DFT results

InScY<sub>2</sub>N<sub>4</sub> in R3m, rhombohedral, In-site Si, 1 in 4 by r2SCAN => calculated widest gap near the Fermi level 1.095 eV, calculated gap between filled and empty levels 0.000 eV